## H at the Σ3 (112)[1-10] symmetric tilt grain boundary (coherent twin) in bcc W, interstitial, 1.36 solute atoms per nm²
r2SCAN + Landauer transport results
remark: this method missed its lab check on pure metals' clean boundaries; may not be converged
additional specific resistance due to the solute: -0.011 fΩ m²
areal resistance: 0.984 fΩ m²
mean reflection coefficient for electrons: 45.2 %
ballistic Landauer conductance per unit area: 0.4591 ×10¹⁵ S/m²

## interstitial F at the (111) twin boundary in MnP-type NiSi, 0.88 solute atoms per nm²
PBEsol + Landauer transport results
remark: the same calculation in r2SCAN missed its lab check on pure metals' clean boundaries; may not be converged
additional specific resistance due to the solute: 0.12 fΩ m²
areal resistance: 1.59 fΩ m²
mean reflection coefficient for electrons: 49.7 %
ballistic Landauer conductance per unit area: 0.3126 ×10¹⁵ S/m²

## Mg at the grain boundary of a Σ7 (321)[-111] symmetric tilt bicrystal of fcc Cu, substitutional solute on the Cu site, 1.05 atoms nm⁻²
LAK + Landauer transport results
remark: the same calculation in r2SCAN missed its lab check on pure metals' clean boundaries; may not be converged
additional specific resistance due to the solute: -0.017 fΩ m²
areal resistance: 0.145 fΩ m²
mean reflection coefficient for electrons: 14.2 %
ballistic Landauer conductance per unit area: 0.9799 ×10¹⁵ S/m²

## C solute at the fcc Rh Σ3 (111)[1-10] STGB (coherent twin), interstitial segregant, 1.33 atoms/nm² of boundary
LAK + Landauer transport results
remark: the same calculation in r2SCAN missed its lab check on pure metals' clean boundaries; the solute hardly binds there; the solute's site lies off the boundary plane; may not be converged
additional specific resistance due to the solute: 0.032 fΩ m²
areal resistance: 0.0992 fΩ m²
mean reflection coefficient for electrons: 18.2 %
ballistic Landauer conductance per unit area: 1.832 ×10¹⁵ S/m²

## W solute at the Σ9 (221)[1-10] STGB in fcc Ir, substitutional solute on the Ir site, 2.25 atoms nm⁻²
LAK + Landauer transport results
remark: the same calculation in r2SCAN missed its lab check on pure metals' clean boundaries; may not be converged
additional specific resistance due to the solute: 0.133 fΩ m²
areal resistance: 0.807 fΩ m²
mean reflection coefficient for electrons: 60.9 %
ballistic Landauer conductance per unit area: 0.7541 ×10¹⁵ S/m²

## Mo substituting for Al at the Σ3 (111)[1-10] symmetric tilt grain boundary in CsCl-type RuAl, 1.62 solute atoms per nm²
LAK + Landauer transport results
remark: the same calculation in r2SCAN missed its lab check on pure metals' clean boundaries; the solute hardly binds there; the solute's site lies off the boundary plane; may not be converged
additional specific resistance due to the solute: -0.060 fΩ m²
areal resistance: 1.46 fΩ m²
mean reflection coefficient for electrons: 67.0 %
ballistic Landauer conductance per unit area: 0.4574 ×10¹⁵ S/m²

## F at the Σ5 (310)[001] symmetric tilt grain boundary in fcc Al, substitutional solute on the Al site, 0.99 atoms nm⁻²
r2SCAN + Landauer transport results
remark: this method missed its lab check on pure metals' clean boundaries; may not be converged
additional specific resistance due to the solute: 0.073 fΩ m²
areal resistance: 0.419 fΩ m²
mean reflection coefficient for electrons: 37.5 %
ballistic Landauer conductance per unit area: 0.8967 ×10¹⁵ S/m²

## Ti substituting for Al at the Σ7 (321)[-111] symmetric tilt grain boundary in CsCl-type NiAl, 1.09 solute atoms per nm²
r2SCAN + Landauer transport results
remark: this method missed its lab check on pure metals' clean boundaries; may not be converged
additional specific resistance due to the solute: 0.153 fΩ m²
areal resistance: 0.892 fΩ m²
mean reflection coefficient for electrons: 48.2 %
ballistic Landauer conductance per unit area: 0.5403 ×10¹⁵ S/m²